First-principles data

B1 N1, B recoil, hexagonal BN structure, bonded to 3 N, 192-atom cell at 0 K, at r2SCAN+rVV10's lattice, kicked about 3° off [10-10], 59° from pointing at a bonded neighbour, on a line that passes 0.1 Å from the N atom 2.9 Å ahead | r2SCAN molecular dynamics | max. PKA displacement (E_PKA = 35.7 eV): 2.02 Å | max. PKA displacement (E_PKA = 42.8 eV): 2.09 Å | max. PKA displacement (E_PKA = 51.4 eV): 2.15 Å | max. PKA displacement (E_PKA = 61.6 eV): 2.21 Å | max. PKA displacement (E_PKA = 67.5 eV): 2.23 Å | max. PKA displacement (E_PKA = 74 eV): 2.26 Å